Formula	Space group	Method	Remark	Reaction energy for O2 evolution [eV per molecule]
LiNiO2	C2	r²SCAN+U	the crystal is unstable	2.02